compound	symmetry	case	experimental value	theory	remark	result
BaCa2P2	No. 164	-	-	PBEsol	-	volume per atom 29.8 Å³ per atom
Hf4N2AsSb	No. 187	-	-	LAK	-	near-Fermi-level density of states (DOS, window half-width ≈ 0.2 eV) 0.297 states/eV per atom
Cs2BaH4	I4/mmm	-	-	r²SCAN	-	volume per atom 30.0 Å³ per atom
SiO2	P21	at 8 GPa	SiO2 (amorphous) at ambient pressure: refractive index = 1.458 (visible); SiO2 (α-quartz, P3121) at ambient pressure: exciton binding energy = 0.6 eV (single crystal, approximate, absorption edge minus first exciton peak)	HSE06+BSE	-	Eb^exc of the direct-exciton ground state 1.028 eV; refractive index n at 589 nm with electron-hole interaction 1.638
InScGaAl2N5	Cm	-	-	RPA@r2SCAN	-	ΔHf -1.05 eV atom⁻¹
PbBeSnTe3	No. 44	-	-	HSE06	-	calculated band gap 0.00 eV
NaLi3B2F10	No. 12	-0.5% biaxial strain in the (001) plane	-	PET-OMat-S (machine-learned potential)	-	volume per atom 11.3 Å³ per atom
CdPtNiZn	No. 119	-	-	HSE06	doubtful: it includes the strain energy of another functional's geometry	ΔHf -0.31 eV atom⁻¹
Rb2CsIrCl6	No. 87	-	-	rMS-RPBEl	-	volume per atom 36.1 Å³ per atom
In3Ga4P6As	No. 160	-1.5% biaxial strain in the (0001) plane	-	r²SCAN	-	volume per atom 22.4 Å³ per atom
LiYAuAl	F-43m	-	-	SCAN	-	volume per atom 18.2 Å³ per atom
Hf2Co	No. 140	-	-	rVV10	-	near-Fermi-level density of states (DOS, window half-width ≈ 0.2 eV) 1.130 states/eV per atom
La2Al2O2Se3S	No. 26	-	-	TASK	-	directionally averaged hole effective mass (harmonic mean) 0.578 m_0
HfWS2Se2	C2/m	on the lattice of HfTiS2Se2	-	r2SCAN+rVV10	-	lowest zone-center optical phonon frequency (negative if imaginary) 38.21 1/cm
Mo3WO12	No. 1	-1.5% biaxial strain in the (001) plane	-	PBEsol	-	lowest zone-center optical phonon frequency (negative if imaginary) 56.72 1/cm; orientationally averaged electronic relative permittivity εr,∞ 6.190; zero-frequency electronic refractive index (directional average) 2.488
Mo2SSe2Te	No. 160	+2.4% biaxial strain in the (0001) plane	-	MACE-MPA-0+D3(BJ) (machine-learned potential)	without LO-TO splitting	maximum zone-center phonon frequency (no LO-TO splitting) 386 1/cm